DFT results

crystal  system  functional  remark  result
dissociation of ReI⁺ into Re and I⁺ in the gas phase  -  ωB97M-V//ωB97X-D3(BJ)  not checked against measurements; includes a large, rough spin-orbit shift  dissociation energy at 0 K 4.53 eV
amorphous oxide of Ga and Zn in the atomic ratio 2:1  Ga atom (neighbours O at 1.84, 1.85, 1.89, 1.95 and 2.28 Å; nearest metal Ga at 2.90 Å; 2.37 Å from the defect) at interstitial H (charge +1; as a hydroxyl; nearest metals Ga at 2.4 Å, Zn at 2.5 Å, Zn at 2.5 Å, Ga at 2.7 Å and Ga at 2.8 Å)  HSE06 on r²SCAN geometries  such values missed their lab check; a learned potential made the glass; the sign means little, as η is near 1  quadrupole coupling C_Q of ⁷¹Ga -17.4 MHz; field-gradient asymmetry η 0.93
AlN (wurtzite), Dy content 4.17% of cation sites  stress-free, one quasi-random Al46Dy2N48 cell  HSE  this method missed its lab check; 4f levels left out  calculated band gap (counting any defect levels) 5.4 eV
non-polar orthorhombic Pbcn polymorph of HfO2 with 6.25 cat.% Si and uncompensated vacancies on 1.56% of O sites  stress-free, one quasi-random Hf30Si2O63 cell  r²SCAN+rVV10  -  volume per cation site 34.70 Å³
clean Ru(0001) surface  reaction [C2H3O2]* + HfCpCl3 → Cl* + [C2H3O2]Hf(C5H5)Cl2* (HfCpCl3 = trichloro(cyclopentadienyl)hafnium) at a full inhibitor layer of acetic acid (bound by AcOH → C2H3O2* + ½ H2; 7.6 per nm²), less one molecule per cell,, 1.57 nm² cell, gas at 10 Pa  transition-state theory on r²SCAN+rVV10  not checked against measurements; with estimated vibrations  log10 of the net rate per site in s⁻¹, ignoring competing reactions (150 °C) -6.7; log10 of the net rate per site in s⁻¹, ignoring competing reactions (250 °C) -5.8; log10 of the net rate per site in s⁻¹, ignoring competing reactions (350 °C) -5.2
amorphous MoO3 slab with a surface OH density of 4.1 per nm², modeling the native oxide on molybdenum  reaction O-H* + MoOCl4 → O-MoCl4(OH)*, 1.46 nm² cell, gas at 10 Pa  transition-state theory on ωB97M-V//r²SCAN+rVV10  r2SCAN+rVV10 missed its lab check on sticking probabilities; an upper limit; from a constrained structure, not a true saddle; one patch of a glass that a learned potential made; the product can fall back, so it assumes a further step that takes 1 s; with estimated vibrations  log10 of the net rate per site in s⁻¹, ignoring competing reactions (150 °C) -17.1; log10 of the net rate per site in s⁻¹, ignoring competing reactions (250 °C) -16.5; log10 of the net rate per site in s⁻¹, ignoring competing reactions (350 °C) -16.0; log10 of the net rate per site in s⁻¹, ignoring competing reactions (450 °C) -15.7
free-standing (011) slab of monoclinic (P21/c) Hf0.5Zr0.5O2 with 4 cation layers  Hf and Zr in alternate planes, bare  one-shot HSE06 on r²SCAN+rVV10 orbitals and geometries  not checked against measurements; the k-mesh can miss a band edge  electron affinity (from the bulk band edge, mean of both faces) 1.63 eV
B at the coincidence interface of Ru(0001) with Al-terminated α-Al2O3(0001)  most stable site, one solute atom per 0.76 nm², matched at 3:1 surface cells, rotated by 30°, Al2O3 strained by -1.6% and -1.6%  r²SCAN  an idealized interface, with no sites tried inside the Al2O3; a lower structure may exist  shortest B-Ru distance from the solute 2.10 Å; shortest B-Al distance from the solute 2.57 Å; Bader charge of the B solute -0.27 e; Voronoi volume of the B solute 12.4 Å³
decomposition of adsorbed CHCHCHCCH to adsorbed CHCHCH and adsorbed CHC on Hf/N-terminated HfN(100)  -  r²SCAN+rVV10//rev-vdW-DF2  the same calculation in rev-vdW-DF2 missed its lab check; the program warned about an electronic state  activation barrier from the adsorbed reactant 0.62 eV
β-Si3N4(0001) with surface densities of 6.0 nm⁻² for NH2 and 6.0 nm⁻² for NH  band of the antisymmetric C-H stretch of CH3 bonded to Si (2 modes per cell) at the reacting site after the step N-H* + SiMe2(NMe2)2 → N-SiMe(NMe2)2* + CH4, 1.5 nm² cell  r²SCAN+rVV10  such values missed their lab check in r2SCAN+rVV10; the product may have lower forms  harmonic wavenumber of the band's lowest mode 3079 cm-1; harmonic wavenumber of the band's highest mode 3098 cm-1
amorphous InGaZnO4 of low density (4.75 g/cm³)  In atom (bonded to 4 O; to 5 O without the defect; 2.16 Å from the defect) at an O vacancy (charge 0; the missing O was bonded to 3 In and 1 Ga; nearest metals In at 1.6 Å, In at 2.2 Å, In at 2.5 Å, Ga at 2.6 Å and Zn at 3.4 Å)  r²SCAN  such values missed their lab check, which had only other elements; a learned potential made the glass  quadrupole coupling C_Q of ¹¹⁵In -156 MHz; field-gradient asymmetry η 0.39
clean W(110) surface  C atom (in C4H10AlO; bonded to H, O and 2 C) of reacted AlMe2(OiPr) (split into C4H10AlO (on W) and CH3 (on W)), coverage 0.88 per nm²  RPBE ΔSCF on r²SCAN+rVV10 geometries  its lab check passed, but had no case like this; other products may be lower  core-level C 1s binding energy (from the Fermi level, calibrated to one measured line) 286.55 eV